Simulation summary

Task: estimate the r2SCAN+rVV10 with HSE06 band edges result for the Hf₂N₂S (0001)/hexagonal MoTe₂ (0001) interface.
Answer: valence offset (film less substrate) -0.0849 eV and conduction offset (film less substrate) 0.456 eV

Q: What does r2SCAN+rVV10 with HSE06 band edges give for Pm-3m ScF3(110) on P63/mmc WSe2(0001)?
A: The valence offset (film less substrate) is -7.81 eV and the conduction offset (film less substrate) is -0.430 eV.